Calculated properties

HSE06 on r²SCAN+rVV10 geometries run on monolayer GaSe-type AlS on a polar monolayer of α-In2Se3-type Ga2S3, 1×1 on 1×1 cells, the polar layer strained to fit, the polar layer's dipole towards GaSe-type AlS, which lies on its fourfold side (remark: not checked against measurements) finished: valence band maximum at 0.27 of the way from Γ to M relative to the upper vacuum level = -5.748 eV, share of the VBM partial charge density in layer 1 from the bottom = 100 %, share of the VBM partial charge density in layer 2 from the bottom = 0.00 %, conduction band edge at M with respect to the vacuum level above the slab = -3.942 eV, layer-projected weight of the conduction band minimum (CBM) on layer 1 from the bottom = 4 %, layer-projected weight of the conduction band minimum (CBM) on layer 2 from the bottom = 96 %
rev-vdW-DF2 with spin-orbit coupling run on 1L-GaS on polar 1L-CuGaP2Se6, polar layer strained into a √3×√3 on 1×1 coincidence cell at 30° rotation, with both its copper side and its dipole facing GaS (remark: not checked against measurements) finished: valence band maximum relative to the vacuum above, at Γ in the supercell's folded zone = -5.378 eV, share of the VBM partial charge density in layer 1 from the bottom = 100 %, share of the VBM partial charge density in layer 2 from the bottom = 0.00 %, CBM at Γ of the folded supercell Brillouin zone, referenced to the top vacuum level = -4.559 eV, layer-projected weight of the conduction band minimum (CBM) on layer 1 from the bottom = 86 %, layer-projected weight of the conduction band minimum (CBM) on layer 2 from the bottom = 14 %
r²SCAN+rVV10 run on an NbOI2-type monolayer of HfOI2, relaxed from a polar start (remark: not checked against measurements; it has no polar well) finished: VB edge position at Γ relative to E_vac on the upper side = -5.880 eV, zone-center conduction-band minimum (CBM) measured from the upper-surface vacuum level = -4.363 eV
HSE06 on r²SCAN+rVV10 geometries run on HfSSe (S-Hf-Se upward) stacked on GaSe in the AbbA BcA configuration, stacking listed bottom to top, anions in uppercase, layers strained to a common in-plane lattice constant (remark: not checked against measurements) finished: VBM energy at 0.17 of the way from Γ to K, with the vacuum level above the slab set to zero = -6.314 eV, share of the VBM partial charge density in layer 1 from the bottom = 88 %, share of the VBM partial charge density in layer 2 from the bottom = 12 %, conduction band edge at M with respect to the vacuum level above the slab = -4.831 eV, layer-projected weight of the conduction band minimum (CBM) on layer 1 from the bottom = 0.00 %, layer-projected weight of the conduction band minimum (CBM) on layer 2 from the bottom = 100 %
r²SCAN+rVV10 run on bilayer of GaSe-type Ga2SSe (Se-Ga-Ga-S from the bottom) on HfS2 in AbC BccB stacking, stacking listed bottom to top, anions in uppercase, layers strained to a common in-plane lattice constant (remark: not checked against measurements) finished: VBM energy at 0.21 of the way from Γ to K, with the vacuum level above the slab set to zero = -6.320 eV, share of the VBM partial charge density in layer 1 from the bottom = 9 %, share of the VBM partial charge density in layer 2 from the bottom = 91 %, conduction band edge at M with respect to the vacuum level above the slab = -5.284 eV, layer-projected weight of the conduction band minimum (CBM) on layer 1 from the bottom = 99 %, layer-projected weight of the conduction band minimum (CBM) on layer 2 from the bottom = 1 %
rev-vdW-DF2 with spin-orbit coupling run on SnSSe (S-Sn-Se upward) on ZrSe2, AbC AcB stacked heterobilayer, stacking listed bottom to top, anions in uppercase, layers strained to a common in-plane lattice constant (remark: not checked against measurements; rough, as the gap is nearly or fully closed) finished: VB edge position at Γ relative to E_vac on the upper side = -5.350 eV, share of the VBM partial charge density in layer 1 from the bottom = 100 %, share of the VBM partial charge density in layer 2 from the bottom = 0.00 %, conduction band edge at M with respect to the vacuum level above the slab = -5.336 eV, layer-projected weight of the conduction band minimum (CBM) on layer 1 from the bottom = 2 %, layer-projected weight of the conduction band minimum (CBM) on layer 2 from the bottom = 98 %
PBEsol run on an SnS-type monolayer of SnSiSSe (Si and Se above, Sn and S below), relaxed from a polar start (remark: not checked against measurements; another form is lower than the polar one) finished: Ev vs. top-surface vacuum level = -4.601 eV, E_CBM − E_vac (top side) = -4.019 eV
r²SCAN+rVV10 run on bilayer of ZrSSe (Se-Zr-S from the bottom) on ZrSSe (S-Zr-Se from the bottom) in AbC AbC stacking, stacking listed bottom to top, anions in uppercase (remark: not checked against measurements) finished: VB edge position at Γ relative to E_vac on the upper side = -6.183 eV, share of the VBM partial charge density in layer 1 from the bottom = 50 %, share of the VBM partial charge density in layer 2 from the bottom = 50 %, conduction band edge at M with respect to the vacuum level above the slab = -5.178 eV, layer-projected weight of the conduction band minimum (CBM) on layer 1 from the bottom = 50 %, layer-projected weight of the conduction band minimum (CBM) on layer 2 from the bottom = 50 %
rev-vdW-DF2 with spin-orbit coupling run on SeMoS/SMoSe bilayer of Janus MoSSe in the AbA BcB configuration, P⊥ = 1 GPa, sites bottom → top, anions uppercase (remark: not checked against measurements) finished: VB edge position at Γ relative to E_vac on the upper side = -4.786 eV, share of the VBM partial charge density in layer 1 from the bottom = 47 %, share of the VBM partial charge density in layer 2 from the bottom = 53 %, E_CBM(0.55 Γ→K) − E_vac (top side) = -3.992 eV, layer-projected weight of the conduction band minimum (CBM) on layer 1 from the bottom = 67 %, layer-projected weight of the conduction band minimum (CBM) on layer 2 from the bottom = 33 %
rev-vdW-DF2 run on a bilayer of GaSe-type Ga2SSe (S-Ga-Ga-Se from the bottom) on GaSe-type Ga2SSe (Se-Ga-Ga-S from the bottom) in AbbA BaaB stacking, sites lettered from the bottom, anions in capitals (remark: not checked against measurements) finished: Ev vs. top-surface vacuum level = -5.792 eV, E_CBM − E_vac (top side) = -4.100 eV
r²SCAN+rVV10 run on monolayer GaSe on a polar monolayer of α-In2Se3-type Al2Se3, 1×1 on 1×1 cells, the polar layer strained to fit, the polar layer's dipole towards GaSe, which lies on its fourfold side (remark: not checked against measurements) finished: valence band maximum at 0.24 of the way from Γ to M relative to the upper vacuum level = -4.984 eV, share of the VBM partial charge density in layer 1 from the bottom = 100 %, share of the VBM partial charge density in layer 2 from the bottom = 0.00 %, zone-center conduction-band minimum (CBM) measured from the upper-surface vacuum level = -3.531 eV, layer-projected weight of the conduction band minimum (CBM) on layer 1 from the bottom = 6 %, layer-projected weight of the conduction band minimum (CBM) on layer 2 from the bottom = 94 %
HSE06 on r²SCAN+rVV10 geometries run on double-layer WSi2N4 with no interlayer rotation and AbBcBbA BcCaCcB stacking order, under +4% biaxial strain, stacking listed bottom to top, anions in uppercase (remark: not checked against measurements) finished: VB edge position at Γ relative to E_vac on the upper side = -5.025 eV, share of the VBM partial charge density in layer 1 from the bottom = 98 %, share of the VBM partial charge density in layer 2 from the bottom = 2 %, vacuum-aligned CBM at K (top-side vacuum reference) = -3.499 eV, layer-projected weight of the conduction band minimum (CBM) on layer 1 from the bottom = 0.00 %, layer-projected weight of the conduction band minimum (CBM) on layer 2 from the bottom = 100 %
HSE06 on r²SCAN+rVV10 geometries run on parallel bilayer of GaSe-type AlSe on GaSe in AbbA CaaC stacking, stacking listed bottom to top, anions in uppercase, layers strained to a common in-plane lattice constant (remark: not checked against measurements) finished: VBM energy at 0.18 of the way from Γ to K, with the vacuum level above the slab set to zero = -6.022 eV, share of the VBM partial charge density in layer 1 from the bottom = 61 %, share of the VBM partial charge density in layer 2 from the bottom = 39 %, conduction band edge at M with respect to the vacuum level above the slab = -3.733 eV, layer-projected weight of the conduction band minimum (CBM) on layer 1 from the bottom = 16 %, layer-projected weight of the conduction band minimum (CBM) on layer 2 from the bottom = 84 %
rev-vdW-DF2 run on PtSSe on PtS2 with the S plane at the interface (S-Pt-Se upward), AbC AbC stacking, stacking listed bottom to top, anions in uppercase, layers strained to a common in-plane lattice constant (remark: not checked against measurements) finished: Ev vs. top-surface vacuum level = -5.031 eV, E_CBM − E_vac (top side) = -4.445 eV
HSE06 on r²SCAN+rVV10 geometries run on untwisted (0°) bilayer MgCl2 in the AbC BcA registry, stacking listed bottom to top, anions in uppercase (remark: not checked against measurements) finished: VBM energy at 0.21 of the way from Γ to K, with the vacuum level above the slab set to zero = -9.144 eV, share of the VBM partial charge density in layer 1 from the bottom = 50 %, share of the VBM partial charge density in layer 2 from the bottom = 50 %
LDA run on a bilayer of GaSe-type Ga2SeTe (Se-Ga-Ga-Te from the bottom) in AbbA BaaB stacking, sites lettered from the bottom, anions in capitals (remark: not checked against measurements) finished: Ev vs. top-surface vacuum level = -4.932 eV, E_CBM − E_vac (top side) = -4.037 eV
r²SCAN+rVV10 run on bilayer of GaSe-type GaInSe2 (Se-Ga-In-Se from the bottom) on SnSe2 in AbC BccB stacking, stacking listed bottom to top, anions in uppercase, layers strained to a common in-plane lattice constant (remark: not checked against measurements) finished: VBM energy at 0.25 of the way from Γ to K, with the vacuum level above the slab set to zero = -6.236 eV, share of the VBM partial charge density in layer 1 from the bottom = 14 %, share of the VBM partial charge density in layer 2 from the bottom = 86 %, conduction band edge at M with respect to the vacuum level above the slab = -5.510 eV, layer-projected weight of the conduction band minimum (CBM) on layer 1 from the bottom = 97 %, layer-projected weight of the conduction band minimum (CBM) on layer 2 from the bottom = 3 %
r²SCAN+rVV10 run on stack of two α-In2Se3-type In2S3 quintuple layers in the AbBcA BaCcB configuration with their tetrahedrally coordinated sides at the outer surfaces, under +4% biaxial strain, stacking listed bottom to top, anions in uppercase (remark: not checked against measurements) finished: VBM energy at 0.44 of the way from Γ to K, with the vacuum level above the slab set to zero = -5.593 eV, share of the VBM partial charge density in layer 1 from the bottom = 49 %, share of the VBM partial charge density in layer 2 from the bottom = 51 %, zone-center conduction-band minimum (CBM) measured from the upper-surface vacuum level = -4.698 eV, layer-projected weight of the conduction band minimum (CBM) on layer 1 from the bottom = 57 %, layer-projected weight of the conduction band minimum (CBM) on layer 2 from the bottom = 43 %
rev-vdW-DF2 run on 1L-GaS on polar 1L-CuBiP2S6, polar layer strained into a √3×√3 on 1×1 coincidence cell at 30° rotation, with both its copper side and its dipole facing GaS (remark: not checked against measurements) finished: Ev vs. top-surface vacuum level = -6.021 eV, E_CBM − E_vac (top side) = -4.050 eV
PBEsol run on monolayer NbOI2 in the NbOI2-type structure, subjected to -1% biaxial strain, after structural optimization of a polar input geometry (remark: not checked against measurements; it has no polar well) finished: Ev vs. top-surface vacuum level = -5.229 eV, E_CBM − E_vac (top side) = -4.556 eV
rev-vdW-DF2 with spin-orbit coupling run on antiparallel bilayer of boron phosphide in Ab Cb stacking, stacking listed bottom to top, anions in uppercase (remark: not checked against measurements) finished: VBM energy at 0.97 of the way from Γ to K, with the vacuum level above the slab set to zero = -5.338 eV, share of the VBM partial charge density in layer 1 from the bottom = 50 %, share of the VBM partial charge density in layer 2 from the bottom = 50 %, vacuum-aligned CBM at K (top-side vacuum reference) = -4.911 eV, layer-projected weight of the conduction band minimum (CBM) on layer 1 from the bottom = 50 %, layer-projected weight of the conduction band minimum (CBM) on layer 2 from the bottom = 50 %
rev-vdW-DF2 with spin-orbit coupling run on a bilayer of HfSSe (Se-Hf-S from the bottom) on SnS2 in AbC BaC stacking, sites lettered from the bottom, anions in capitals, strained to a common lattice (remark: not checked against measurements) finished: VB edge position at Γ relative to E_vac on the upper side = -5.793 eV, share of the VBM partial charge density in layer 1 from the bottom = 0.00 %, share of the VBM partial charge density in layer 2 from the bottom = 100 %, conduction band edge at M with respect to the vacuum level above the slab = -5.478 eV, layer-projected weight of the conduction band minimum (CBM) on layer 1 from the bottom = 97 %, layer-projected weight of the conduction band minimum (CBM) on layer 2 from the bottom = 3 %
r²SCAN+rVV10 run on SnSSe on PtSe2 with the Se plane at the interface (Se-Sn-S upward), AbC AbC stacking, stacking listed bottom to top, anions in uppercase, layers strained to a common in-plane lattice constant (remark: not checked against measurements) finished: VBM energy at 0.34 of the way from Γ to K, with the vacuum level above the slab set to zero = -6.070 eV, share of the VBM partial charge density in layer 1 from the bottom = 86 %, share of the VBM partial charge density in layer 2 from the bottom = 14 %, conduction band edge at M with respect to the vacuum level above the slab = -5.331 eV, layer-projected weight of the conduction band minimum (CBM) on layer 1 from the bottom = 6 %, layer-projected weight of the conduction band minimum (CBM) on layer 2 from the bottom = 94 %
HSE06 on r²SCAN+rVV10 geometries run on bilayer of BiTeBr (Te-Bi-Br from the bottom) on BiTeBr (Br-Bi-Te from the bottom) in AcB CaB stacking, stacking listed bottom to top, anions in uppercase (remark: not checked against measurements) finished: VB edge position at Γ relative to E_vac on the upper side = -6.587 eV, share of the VBM partial charge density in layer 1 from the bottom = 50 %, share of the VBM partial charge density in layer 2 from the bottom = 50 %, zone-center conduction-band minimum (CBM) measured from the upper-surface vacuum level = -4.825 eV, layer-projected weight of the conduction band minimum (CBM) on layer 1 from the bottom = 54 %, layer-projected weight of the conduction band minimum (CBM) on layer 2 from the bottom = 46 %
HSE06 on r²SCAN+rVV10 geometries run on a bilayer of GaSe-type GaInTe2 (Te-In-Ga-Te from the bottom) on GaSe-type GaInTe2 (Te-Ga-In-Te from the bottom) in AbbA BccB stacking, sites lettered from the bottom, anions in capitals (remark: not checked against measurements) finished: VBM energy at 0.15 of the way from Γ to K, with the vacuum level above the slab set to zero = -5.389 eV, share of the VBM partial charge density in layer 1 from the bottom = 48 %, share of the VBM partial charge density in layer 2 from the bottom = 52 %, zone-center conduction-band minimum (CBM) measured from the upper-surface vacuum level = -3.765 eV, layer-projected weight of the conduction band minimum (CBM) on layer 1 from the bottom = 53 %, layer-projected weight of the conduction band minimum (CBM) on layer 2 from the bottom = 47 %
r2SCAN run on an α-In2Se3-type monolayer of In2Se2Te (Se-In-Te-In-Se from the bottom), relaxed from a polar start, fourfold metal below and sixfold above (remark: not checked against measurements; another form is lower than the polar one) finished: Ev vs. top-surface vacuum level = -5.905 eV, E_CBM − E_vac (top side) = -5.612 eV
rev-vdW-DF2 run on 4L GaS (AbbA/BaaB/AccA/CaaC), stacking listed bottom to top, anions in uppercase (remark: not checked against measurements) finished: Ev vs. top-surface vacuum level = -5.935 eV, E_CBM − E_vac (top side) = -4.179 eV
rev-vdW-DF2 run on bilayer of GaSe-type GaInSe2 (Se-In-Ga-Se from the bottom) on GaSe-type GaInSe2 (Se-Ga-In-Se from the bottom) in AbbA BaaB stacking, stacking listed bottom to top, anions in uppercase (remark: not checked against measurements) finished: Ev vs. top-surface vacuum level = -5.694 eV, E_CBM − E_vac (top side) = -4.722 eV
rev-vdW-DF2 with spin-orbit coupling run on 2L InTe with GaSe-type layers in antiparallel orientation and AbbA CbbC registry, stacking listed bottom to top, anions in uppercase (remark: not checked against measurements) finished: valence band maximum at 0.14 of the way from Γ to M relative to the upper vacuum level = -5.106 eV, share of the VBM partial charge density in layer 1 from the bottom = 50 %, share of the VBM partial charge density in layer 2 from the bottom = 50 %, zone-center conduction-band minimum (CBM) measured from the upper-surface vacuum level = -4.313 eV, layer-projected weight of the conduction band minimum (CBM) on layer 1 from the bottom = 50 %, layer-projected weight of the conduction band minimum (CBM) on layer 2 from the bottom = 50 %
PBEsol with spin-orbit coupling run on single CuInP2S6-type layer of CuInP2Se6, +2% isotropic in-plane strain, structural relaxation from a polar state, polarization directed upward (remark: not checked against measurements) finished: VB edge position at Γ relative to E_vac on the upper side = -5.470 eV, zone-center conduction-band minimum (CBM) measured from the upper-surface vacuum level = -4.608 eV
rev-vdW-DF2 run on 5-layer stack of InSe in AbbA BccB AbbA CaaC AbbA stacking, stacking listed bottom to top, anions in uppercase (remark: not checked against measurements) finished: Ev vs. top-surface vacuum level = -5.587 eV, E_CBM − E_vac (top side) = -5.067 eV
LDA run on bilayer of PtSSe (S-Pt-Se from the bottom) in AbC BcA stacking, stacking listed bottom to top, anions in uppercase (remark: not checked against measurements) finished: Ev vs. top-surface vacuum level = -5.123 eV, E_CBM − E_vac (top side) = -4.383 eV